According to r²SCAN, the bcc W(001) / 8.3 Cl atoms per nm² / bcc W(001) junction (listed from the bottom up, close-packed rows parallel) (remark: this method missed its lab check; an idealized interface; the parted faces rebuild; it has moments that may be an artifact) has a lowest work of separation over all cuts of 1.44 J/m². According to GGA-PBEsol, the Σ17 (223)[1-10] symmetric tilt grain boundary in fcc Ir (remark: not checked against measurements) has a W_sep (work of separation) of 4.55 J/m². At the HSE level, the Σ19 (331)[1-10] symmetric tilt grain boundary in rock-salt MgO (remark: not checked against measurements) shows a W_sep (work of separation) of 2.05 J/m². According to r²SCAN, the CsCl-type RuSi(110) / O (3.3 atoms/nm²) / CsCl-type RuSi(110) stack (stacking from bottom to top, close-packed rows parallel) (remark: this method missed its lab check; an idealized interface; the parted faces rebuild; a lower structure may exist) has a lowest work of separation over all cuts of 3.38 J/m². According to RPBE, the (10-13)[1-210] symmetric tilt grain boundary in hcp Zr (remark: not checked against measurements; the work of separation may be too high) has a W_sep (work of separation) of 2.99 J/m². At the RPBE level, the asymmetric Σ3 (22-1)/(001) tilt boundary about [1-10] in rock-salt-structured TaC (remark: not checked against measurements; may not be converged) shows a W_sep (work of separation) of 2.77 J/m². According to r²SCAN, the Σ5 (210)[001] symmetric tilt grain boundary in CsCl-type RuAl (remark: not checked against measurements) has a W_sep (work of separation) of 3.83 J/m². At the GGA-PBEsol level, the (40-41)[1-210] symmetric tilt grain boundary in hcp Ru (remark: not checked against measurements) shows a W_sep (work of separation) of 5.24 J/m². At the RPBE level, the Σ27 (115)[1-10] symmetric tilt grain boundary in L12 Al3Sc (remark: not checked against measurements) shows a W_sep (work of separation) of 1.83 J/m². According to RPBE, the Σ73 (661)[1-10] symmetric tilt grain boundary in fcc Al (remark: not checked against measurements) has a W_sep (work of separation) of 1.44 J/m². At the RPBE level, the Σ61 (954)[-111] symmetric tilt grain boundary in bcc Mo (remark: not checked against measurements) shows a W_sep (work of separation) of 4.24 J/m². At the GGA-PBEsol level, the Σ9 (110) twist grain boundary in fcc Cu (remark: not checked against measurements; the cut leaves faces that lie above the crystal's plain ones) shows a W_sep (work of separation) of 2.99 J/m². At the GGA-PBEsol level, the asymmetric Σ3 (55-7)/(-1-13) tilt boundary about [1-10] in rock-salt-structured TiN (remark: not checked against measurements) shows a W_sep (work of separation) of 3.48 J/m². At the r²SCAN level, the Σ53 (720)[001] symmetric tilt grain boundary in fcc Rh (remark: not checked against measurements) shows a W_sep (work of separation) of 3.91 J/m². According to r²SCAN, the Σ65 (740)[001] symmetric tilt grain boundary in diamond-cubic Si (remark: not checked against measurements) has a W_sep (work of separation) of 2.62 J/m². According to GGA-PBEsol, the Σ41 (540)[001] symmetric tilt grain boundary in fcc Ag (remark: not checked against measurements; a lower structure may exist; may depend on the cell's size) has a W_sep (work of separation) of 2.07 J/m². According to GGA-PBEsol, the Σ3 [1-10] (22-1)/(001) asymmetric tilt boundary in CsCl-type IrAl (remark: not checked against measurements) has a W_sep (work of separation) of 4.08 J/m². At the RPBE level, the [11-2] symmetric tilt GB Σ25(534) of body-centred cubic Fe (remark: not checked against measurements) shows a W_sep (work of separation) of 3.47 J/m². According to GGA-PBEsol, the Σ35 (513)[11-2] symmetric tilt grain boundary in fluorite CoSi2 (remark: not checked against measurements; may include another fault beside the boundary; a lower structure may exist) has a W_sep (work of separation) of 3.20 J/m². According to GGA-PBEsol, the Σ55 (756)[11-2] symmetric tilt grain boundary in bcc Ta (remark: not checked against measurements) has a W_sep (work of separation) of 4.48 J/m². At the RPBE level, the (11-22) twin boundary of MoP in its WC-type structure (remark: not checked against measurements) shows a W_sep (work of separation) of 2.75 J/m². At the GGA-PBEsol level, the (31-43) twin boundary in WC-type WC (remark: not checked against measurements) shows a W_sep (work of separation) of 5.38 J/m². According to r²SCAN, Σ3 (111)/(111)[1-10] symmetric tilt GB of fcc Au (remark: not checked against measurements) has a W_sep (work of separation) of 1.76 J/m². At the r²SCAN level, the Σ3 (55-1)/(117)[1-10] asymmetric tilt grain boundary in CsCl-type RhAl (remark: not checked against measurements) shows a W_sep (work of separation) of 3.42 J/m².